DFT results

[r²SCAN+rVV10] SiO₂ in the amorphous state, one H2O molecule, saddle point at a single cell's diffusion bottleneck, whose center is 2.11 Å from the closest atom of the guest-free glass, closest contact d(H–O) = 1.79 Å (remark: a learned potential made the glass): 7th highest harmonic frequency of the guest (host atoms fixed) = 320 cm⁻¹, 8th highest harmonic frequency of the guest (host atoms fixed) = 160 cm⁻¹
[r²SCAN] Cu (No. 225), Bi substituting for Cu at the unstable stacking fault for 1/2[1-10] slip on (110): Q_Bader(Bi), site nearest the fault plane = 0.20 e, nearest-neighbor distance of Bi on the site nearest the fault plane = 2.513 Å, Bader charge of Bi far from the fault = 0.14 e, distance between Bi and its closest neighboring atom, far from the fault = 2.651 Å, relaxation volume far from the fault = 16.0 Å³
[r²SCAN on r²SCAN+rVV10 geometries] amorphous silicon oxycarbide with 9% C and no H (modelled as Si42C10O64), reaction Si-C + NH3 → Si-NH2 + H-C of one molecule with one Si-C bond, at one 1.96 Å bond picked for a low product, with the attacked Si bonded to 3 O and 1 C, and the leaving C to 4 Si at angles of 105°, 106° and 127° to the bond (remark: the same calculation in r2SCAN+rVV10 missed its lab check on reaction energies; the glass is a bond-switching model): energy change on reaction, starting from the free gas and the gas-free glass (negative when favoured) = -1.82 eV
[PBEsol ΔSCF on r²SCAN+rVV10 geometries] fluorinated m-HfO₂(-111) at a coverage of 18.3 F atoms nm⁻², C atom (bonded to 3 H and C; one of 2 alike) of intact adsorbed iPrOH, θ = 0.76 nm⁻² (remark: its lab check passed, but had no case like this; the surface is metastable, as it has a lower form; a bond of the surface opens): C 1s core-electron binding energy (CEBE) from the adsorbate-free substrate's vacuum level on a scale anchored to one measured line = 291.00 eV
[PBEsol + Landauer transport] the bcc Mo(110) / 2 atomic planes of rock-salt TiN(001) / bcc Mo(110) junction, listed from the bottom up, matched at 7:5:7 surface cells, strained by up to 2.6%, each crystal's close-packed rows turned from the last one's by 9° then 9° (remark: the same calculation in r2SCAN missed its lab check on sharp joins of pure metals; an idealized interface): RA product = 1.44 fΩ m², average electron reflection coefficient = 64.3 %, Landauer–Büttiker conductance per unit area = 0.4459 ×10¹⁵ S/m²
[harmonic transition-state theory on rev-vdW-DF2] reaction Ta((CH3)3CNH2)N* → TaN* + (CH3)3CNH2* on N-terminated ε-TaN(10-11) (remark: this method missed its lab check on barriers): log10 of the rate constant of the forward reaction in s⁻¹ at 200 °C = -4.3, log10 of the rate constant of the forward reaction in s⁻¹ at 300 °C = -1.2, log10 of the rate constant of the forward reaction in s⁻¹ at 400 °C = 0.9, log10 k_b (s⁻¹ per site, unit coverages) at 300 °C = -2.5
[r²SCAN+rVV10] wurtzite Al0.67Sc0.33N with Ca on 6.25% of the cation sites and compensating vacancies on 2.08% of the N sites, stress-free, one quasi-random Al29Sc16Ca3N47 cell: mean Bader charge on Al atoms = 2.48 e, mean Bader charge on Sc atoms = 1.87 e, mean Bader charge on Ca atoms = 1.43 e, mean Bader charge on N atoms = -2.26 e
[HSE06-D3//r²SCAN+rVV10] GaEt3 adsorbed on a free monolayer of MoS2, with one top S in 16 missing, molecular adsorbate, areal density 0.72 nm⁻² (remark: not checked against measurements): adsorption energy E_ads (negative = exothermic) = -1.07 eV
[LDA] wurtzite-type BeO with zinc substituted on 8.33% of the cation sites, zero stress, one Be₄₄Zn₄O₄₈ special quasirandom structure (SQS), single-domain (remark: not checked against measurements): piezoelectric tensor element e33 = 0.55 C/m², piezoelectric tensor element e31 = -0.31 C/m², piezoelectric tensor element e15 = -0.15 C/m², thin-film piezoelectric stress constant e31,f (clamped) = -0.43 C/m²
[r²SCAN] hcp Ru(10-10) under a thin melt-quenched SiOCH layer, layer of 63 atoms per nm², mean of 2 samples, cut with its top layer 0.78 Å above the next, 92 Å² surface cell (remark: a learned potential made the layer): mean Ru-C bond length at the interface with the substrate, added-atom bonds only = 2.12 Å, mean Ru-H bond length at the interface with the substrate, added-atom bonds only = 1.85 Å, mean Ru-O bond length at the interface with the substrate, added-atom bonds only = 2.28 Å
[HSE06 (partly with r²SCAN force constants) + T-matrix and Boltzmann transport] periclase (MgO), vacancy on the O sublattice, q = +2, without phonon-carrier scattering (remark: the same calculation in r2SCAN missed its lab check on dopants that give free carriers; the defect's scattering is probably a little low; a lower structure may have been missed; this charge state may not be the stable one): phononic thermal conductivity at 300 K with 1 × 10¹⁷ defects per cubic centimeter = 54.8 W/m-K, lattice thermal conductivity at 300 K for a defect concentration of 1 × 10¹⁸ cm⁻³ = 54.7 W/m-K, phonon contribution to the thermal conductivity at 300 K with 1 × 10¹⁹ defects per cm³ = 53.2 W/m-K, κ_ph (T = 300 K, N_def = 1 × 10²⁰ cm⁻³) = 43.4 W/m-K, lattice thermal conductivity at 300 K for a defect concentration of 1 × 10²¹ cm⁻³ = 22.3 W/m-K
[HSE06 ΔSCF] SiO₂-capped Si₀.₇₅Ge₀.₂₅(001) pseudomorphically strained to silicon, O atom (bonded to 1 H at 1.00 Å and 2 Si at 1.82 to 1.83 Å; bonded to the added H; at the interface) at interstitial H (charge +1; 1.0 Å into the amorphous SiO2 from the interface) in a stack (remark: atoms' shifts narrowly missed their lab check; one small model of the interface; the alloy is an ordered stand-in): O 1s binding energy shift relative to the average inside the defect-free amorphous SiO₂ = 1.70 eV
[B2GP-PLYP-D3(BJ)//ωB97X-D3(BJ)] the gas-phase dissociative ionization e⁻ + GeMe3(O2CH) → GeMe2(O2CH)⁺ + CH3 + 2 e⁻ (remark: not checked against measurements): thermochemical onset at 0 K = 9.50 eV
[LAK on r²SCAN geometries] Si-doped ZnO (P63mc, 6.25% of Zn sites substituted, 2.6×10²¹ cm⁻³), periodic dopants in the neutral charge state, lattice vectors of the r2SCAN-relaxed undoped host, spin-orbit effects omitted (remark: the same calculation in HSE06 missed its lab check; the Fermi level is uncertain): Fermi energy E_F above the valence-band maximum (VBM) = 3.432 eV, blue shift of the absorption edge = 2.313 eV
[r²SCAN+rVV10] stack of two oppositely oriented SnSe₂ monolayers in the AbC CbA arrangement, +2% equibiaxial strain, bottom-up stacking notation, uppercase anions (remark: not checked against measurements): ΔE vs. AbC AcB stacking = 97.96 meV per unit cell, interlayer distance between facing atomic planes = 3.925 Å
[transition-state theory on ωB97M(2)//PBE0-D3(BJ)] the gas-phase reaction B(NEt2)3 + NH3 → B(NH2)(NEt2)2 + HNEt2 (remark: not checked against measurements; the barrier from the reactants' complex may be much higher): common logarithm of the pseudo-unimolecular rate constant in s⁻¹ at 200 °C with the co-reactant at 100 Pa = -11.9, common logarithm of the pseudo-unimolecular rate constant in s⁻¹ at 300 °C with the co-reactant at 100 Pa = -9.3, common logarithm of the pseudo-unimolecular rate constant in s⁻¹ at 400 °C with the co-reactant at 100 Pa = -7.5
[r²SCAN + T-matrix and Boltzmann transport] 2H-AlN, W at an interstitial site (Wᵢ), neutral defects, 1 × 10²⁰ cm⁻³, directionally averaged (remark: this method missed its lab check): phonon thermal conductivity at 300 K including only the defect's force-constant perturbation and not its mass = 182 W/m-K
[r²SCAN + T-matrix and Boltzmann transport] diamond-cubic Ge (Fd-3m), Ga on Ge's site, charge -1, no free-carrier scattering (remark: this method missed its lab check on dopants that give free carriers): defect concentration at which κ_latt(300 K) is 10% below its defect-free value = 2e+20 cm^-3
[r²SCAN] amorphous In-Ga-Zn oxide (In:Ga:Zn = 3:1:2), Zn atom (bonded to 5 O; to 4 O without the defect; 3.78 Å from the defect) at interstitial H (charge -1; as H on metal; nearest metals Ga at 1.6 Å, Zn at 2.1 Å, In at 3.1 Å, Zn at 3.2 Å and In at 3.3 Å) (remark: not checked against measurements; a learned potential made the glass; usually not the lowest form at this charge; includes a lasting rearrangement of the glass; without the cell's charged background, about 0.2 eV higher per unit of positive charge; with the core hole its sign may differ): Zn 1s binding energy shift in the initial-state approximation, relative to the Zn mean in the pristine film = 0.27 eV, Zn 1s BE shift (initial state only, same atom, defective minus pristine) = -0.47 eV
[GGA-PBEsol] wurtzite-type AlN containing O at 6.25% of anion sites and charge-balancing cation vacancies at 2.08% of cation sites, (0001) film at -3% biaxial strain, Al47N45O3 cell, single domain (remark: not checked against measurements): piezoelectric tensor element e33 = 1.05 C/m², piezoelectric tensor element e31 = -0.82 C/m², piezoelectric tensor element e15 = -0.56 C/m², thin-film piezoelectric stress constant e31,f (clamped) = -1.09 C/m²
[LAK on r²SCAN geometries] low-density amorphous InGaZnO₄ (4.75 g/cm³), Zn atom (bonded to 4 O; 2.66 Å from the defect) at interstitial H (charge +1; as a hydroxyl; nearest metals Zn at 2.3 Å, Zn at 2.4 Å, In at 2.6 Å, Zn at 2.7 Å and Ga at 2.9 Å) (remark: such values missed their lab check; a learned potential made the glass): C_Q (e²qQ/h) of ⁶⁷Zn = -23.8 MHz
[B3LYP-D4/C-PCM with no outer waters] [Cu(CH₂N₅)₂(H₂O)₃] species in an aqueous medium, square pyramidal, doublet, ligand bound by 2 ring N; ligand, in any protonation state: 5-aminotetrazolate: internuclear distance between the most positively charged H and the O bonded to it = 0.971 Å, zero-point energy = 479.5 kJ/mol, coordination number of Cu = 5
[G0W0@r²SCAN + r²SCAN relaxation energies] zinc blende Ge₀.₅Si₀.₅, Si-site Co (Co_Si) (remark: less sure for a partly filled d or f shell; a charge may not be stable; not converged with the cell's size; not checked against measurements): (0/+) defect level above the top of the valence band = 0.25 eV
[TASK] Si₂N₂O/Si(001) interface with a nearby nitrogen vacancy, d = 0.7 Å from interface 2 into a-Si₂N₂O, local coordination 3 × Si (remark: one site in one model; shallow levels aren't counted; the defect moves or rebonds away from this site): charge state of lowest formation energy with E_F at the silicon valence band edge = 1 e, thermodynamically stable charge state for E_F at the Si CBM = -1 e
[r²SCAN] Al3 Ti1 (No. 139), Al-site Cu (Cu_Al), Al 4d site, D0_22 structure: defect relaxation volume (256-site supercell) = -3.2 Å³, d_min(defect–Al) = 2.63 Å, Q_Bader(Cu), defect atom = -1.20 e
[HSE06 on r²SCAN geometries] amorphous In-Ga-Zn-O (In:Ga:Zn = 1:1:2), In atom (bonded to 4 O and 1 H; to 5 O without the defect; 1.88 Å from the defect) at interstitial H (charge -1; as H on metal; nearest metals Zn at 1.7 Å, In at 1.9 Å, Zn at 2.7 Å, Ga at 2.9 Å and Zn at 3.4 Å) (remark: such values missed their lab check, which had only other elements; a learned potential made the glass; usually not the lowest form at this charge; includes a lasting rearrangement of the glass): quadrupole coupling constant C_Q of ¹¹⁵In = 272 MHz
[r²SCAN+rVV10] shorted parallel-plate capacitor made of (0001)-oriented WZ Al₀.₆₇Sc₀.₃₃N and (001)-oriented, aluminum-terminated IrAl electrodes, 8 cation planes thick, ordered alloy with zigzag chains of the rarer cation, CsCl-type IrAl strained to fit the film, abrupt single-domain model, at the interface that the polarization points away from (remark: not checked against measurements; the electrode is strained by up to 5.7%): interplanar distance from the film's interfacial cation layer to the nearest electrode plane = 2.47 Å, interface-plane rumpling on the electrode side = 0.38 Å, Bader charge summed over the near half of the electrode, per interface area = 6.87 e/nm², mean Bader charge on the outermost nitrogen atoms of the film = -2.29 e, maximum protrusion of film nitrogen beyond the film's outermost cations = 0.66 Å
[ωB97X-D3(BJ)] complex formed between NbF₅ and SiCl₃ prior to the gas-phase abstraction yielding NbF₄ and SiCl₃F, doublet spin state: relative entropy at 298 K and 1 bar (vs. separated reactants) = -147.6 J/(mol K), Nb–Cl distance for the extra bond between the two reactants = 2.82 Å, Mayer bond order of the additional Nb–Cl bond between the two reactants = 0.33, Hirshfeld charge of the first reactant fragment = -0.15 e, integrated spin density on the atoms of reactant 1 = 0.03
[HSE] diamond cubic Si (No. 227), substitutional Mo (Mo_Si), lowest-energy configuration for each charge state: (-/0) defect level above the top of the valence band = 1.10 eV, pressure coefficient of ε(0/-1) − E_V = -11 meV/GPa, d(E_C − E_T)/dp, 0/-1 level = -7 meV/GPa; vs experimental value: Si (Fd-3m): defect level above the valence band = 0.3 eV (for Mo, acceptor)
[r²SCAN+rVV10] single Mo atom on suspended graphene with a hexavacancy (one C6 ring missing) whose 6 rim atoms are each saturated with one H, at the saddle point for penetration through the sheet: absolute out-of-plane displacement from the sheet mid-plane = 0.04 Å, net atomic charge of Mo from Bader analysis = 1.08 e, Hirshfeld atomic spin moment, Mo = 2.22 Bohr magnetons, total magnetisation = 2 Bohr magnetons, closest Mo–C distance = 1.93 Å, sheet deformation energy = 6.71 eV
[RPBE//rev-vdW-DF2] reaction Ti(N(CH3)2)2Cl2(g) + Si3H8(g) → TiSi2(s) + 2 CH3NCH2(g) + SiCl2(g) + 5 H2(g) (remark: this method missed its lab check, putting depositions too far uphill): electronic reaction energy ΔE_r = 3.75 eV, Gibbs free energy of reaction at 200 °C and 1 bar partial pressure of each gas = -0.19 eV, Gibbs free energy of reaction at 300 °C and 1 bar partial pressure of each gas = -0.89 eV, Gibbs free energy of reaction at 400 °C and 1 bar partial pressure of each gas = -1.59 eV
[r²SCAN] baddeleyite (ZrO₂), Zr-site Ag (Ag_Zr), charge -1, atom: O with 1 Ag at 1.96 Å and 2 Zr at 2.04 to 2.20 Å, 2.0 Å from the defect: ground-state q_Bader(O) = -1.11 e, Bader charge difference Δq of O (defective minus pristine crystal) = 0.19 e